{"compound": "CrO₅P", "space_group": "P4/n, no. 85", "method": "r²SCAN", "CBM effective mass [m0]": 2.28}
{"compound": "HfNb2Zr3GeSi2", "space_group": "Amm2", "method": "HSE", "computed band-gap energy [eV]": 0.00}
{"compound": "(101)-oriented Pt₅Rh₄Zn surface", "space_group": "P4/mmm, no. 123", "system": "thickness t = 5.4 Å", "method": "WC", "density of states N(E) averaged over approximately EF ± 0.2 eV [states/eV per atom]": 1.684}
{"compound": "BeGePAs", "space_group": "I212121", "system": "neutral Be-on-As antisite, 64-atom cell", "method": "r²SCAN", "total spin magnetic moment of the cell [μB]": 1, "highest spin magnetic moment among all atomic sites [μB]": 0.180}